Calculated properties

baddeleyite-type HfO$_2$, F$_\text{O}$–Y$_\text{Hf}$ complex, charge -1, spin 1/2, on the O site with 3 Hf at a mean 2.08 Å, about C1 symmetry, nucleus: O with 4 Hf at 2.12 to 2.29 Å, 2.12 Å from the atom with the most spin
functional: PBEsol on HSE06 geometries
isotropic hyperfine interaction with the oxygen-17 nucleus: -1.23 MHz
¹⁷O anisotropic hfi parameter (A∥ − a)/2: -6.14 MHz
¹⁷O quadrupole coupling constant: 0.28 MHz
N↑ − N↓ in the atom's Voronoi cell: 0.078 electrons